Computed values

| Formula | Space group | Functional | Crystallographic density D$_x$ [g/cc] | Decomposition energy (negative if stable) [meV per atom] | Atomisation energy per atom [eV per atom] | observed |
|---|---|---|---|---|---|---|
| barium aluminum fluoride BaAlF$_5$ | P2$_1$2$_1$2$_1$ | DFT-r2SCAN | 4.59 | -6 | 5.50 | density = 4.53 g/cm³ (α, orthorhombic, powder) |
| Lu$_2$O$_2$S | P$\bar{3}$m1 | r2SCAN+rVV10 | 9.04 | -105 | 7.11 | density = 9.02 g/cm³ (hexagonal) |